DFT results

According to r²SCAN+rVV10, Tl2CdSnSe4 (I-42m) has a ΔE(VB1–VB2) of 0.94 eV.
According to r²SCAN shifted to the HSE06 gap, CsNdCr2O8 (P2/c, No. 13) (remark: 4f levels left out) has a direct optical absorption onset E_onset at 1 μm⁻¹ of 4.42 eV, a calculated absorption onset relative to the band gap of 0.04 eV, a direct optical absorption onset E_onset at 10 μm⁻¹ of 4.48 eV, an α_dir(589 nm) of 0.00 per μm and an ideal solar cell efficiency for a 0.5 μm thick absorber with direct absorption only of 0.0 %.
According to r2SCAN, MgCoSi (P4/nmm, No. 129) has a width of the energy range where the principal components of Re ε differ in sign of 0.00 eV and an interband ε2 averaged over 800–2500 nm of 22.
According to r2SCAN, Na3Ag2Sn4 (C2/m, No. 12) has a PDOS(EF) of silver 4d orbitals per eV per atom of Ag of 0.032, a PDOS(EF) of tin 5s orbitals per eV per atom of Sn of 0.033 and a PDOS(EF) of tin 5p orbitals per eV per atom of Sn of 0.30.
According to r2SCAN, ordered In0.125Ga0.875As (F-43m, No. 216) has a Bader partial charge averaged over In sites of 0.81 e, a Bader partial charge averaged over Ga sites of 0.76 e and a Bader partial charge averaged over As sites of -0.77 e.
According to r2SCAN, Zr2CSe (R3m) has a Bader partial charge averaged over Zr sites of 1.73 e, a Bader partial charge averaged over C sites of -2.19 e and a Bader partial charge averaged over Se sites of -1.27 e.
According to r2SCAN, TiNi9Sn2 (P4/mmm) has a width of the energy range where the principal components of Re ε differ in sign of 0.00 eV and an interband ε2 averaged over 800–2500 nm of 61.
According to r²SCAN+U shifted to the HSE06 gap, K2Mn(SO4)2·2H2O (P-1, No. 2) has a direct optical absorption onset E_onset at 1 μm⁻¹ of 6.73 eV, a calculated absorption onset relative to the band gap of 0.83 eV, a direct optical absorption onset E_onset at 10 μm⁻¹ of 7.63 eV, an α_dir(589 nm) of 0.00 per μm and an ideal solar cell efficiency for a 0.5 μm thick absorber with direct absorption only of 0.0 %.
According to r²SCAN+rVV10, KIn2AlCl6 (P-3m1, No. 164) has a Bader partial charge averaged over K sites of 0.87 e, a Bader partial charge averaged over In sites of 0.80 e, a Bader partial charge averaged over Al sites of 2.47 e and a Bader partial charge averaged over Cl sites of -0.82 e.
According to r2SCAN, cubic Ag2O (Pn-3m) has an E_hull of 0.0 meV per atom, a cohesion energy of 3.01 eV atom⁻¹ and a ρ_calc of 7.15 g/cm³. Experimentally, Ag2O (Pn-3m) has a cohesive energy of 849.32 kJ/mol (enthalpy of atomisation at 298.15 K) and a density of 7.14 g/cm³ (cubic, 289.65 K).
At the r2SCAN level, Y4Rh3Ge (Pmm2, No. 25) shows a Bader partial charge averaged over Y sites of 1.61 e, a Bader partial charge averaged over Rh sites of -1.68 e and a Bader partial charge averaged over Ge sites of -1.39 e.
According to r2SCAN, Pt2Cu3Ga (C2/c, No. 15) has an average QTAIM atomic volume of Pt of 18.0 Å³, an average QTAIM atomic volume of Cu of 10.8 Å³ and an average QTAIM atomic volume of Ga of 11.2 Å³.